When La3AgSnSe7 (P63) is measured, the density is 6.29 g/cm³ (hexagonal, single crystal, X-ray density). At the r2SCAN+rVV10 level, La3AgSnSe7 in P63 shows a density of 6.24 g/cm³, an energy above competing phases of -18 meV/atom and a cohesive energy of 4.83 eV/atom.
According to r2SCAN, the (010) surface of ZrNb5C5 in C2/m has a work function of 3.6 eV.
At the HSE06 level, (NS2)7(NTeS)(AsF6)8 in Cm shows a calculated band gap of 2.1 eV.
As measured, CuAl2O4 (Fd-3m) has a formation enthalpy of -1823 kJ/mol (298 K). At the r2SCAN level, CuAl2O4 in Fd-3m shows a formation energy of -2.5 eV/atom.
According to RPBE, the TaRe2B (010) surface in Cmcm has an adsorption energy of N by RPBE of -1.96 eV.
At the r2SCAN+rVV10 level, the Cd5TeS4 (130) surface in I-4 shows a surface energy of 0.7 J/m2.
According to r2SCAN+U, a neutral Va_{V} center in Ga2VO4 in Imma has a change of the net moment by a vacancy of 1.03 μB.
At the r2SCAN level, La6Zn2O10(O2) in Cm shows a magnetic moment of 0.0 μB/atom.
According to RPBE, the (010) surface of Fe2CoB2 in Cmmm (slab: large) has an adsorption energy of Cl by RPBE of -1.75 eV.
According to r2SCAN+rVV10, Cu2SnSe2S in Cc has a volume of 22 Å³/atom.
According to r2SCAN0, Ba3SrO4 in R3m has a calculated least direct gap of 4.44 eV and a density of 5.81 g/cm³.
At the r2SCAN level, Ag4Cd8Pb in I4/mmm shows a magnetic moment of 0.0 μB/atom.
At the r2SCAN level, ScNi4Al in Cmmm shows a density of 6.53 g/cm³, a cohesive energy of 4.84 eV/atom and a states at Fermi level of 0.51 per eV per atom.
According to PBEsol, CuMnCl3 in R-3 has a volume of 21 Å³/atom.
According to r2SCAN, a neutral O vacancy in Sc2MoO6 in P321 (O-rich) has a formation energy of 4.4 eV.
At the G0W0 with spin-orbit coupling level, Mg4Se3S in R3m shows a calculated band gap of 4.6 eV.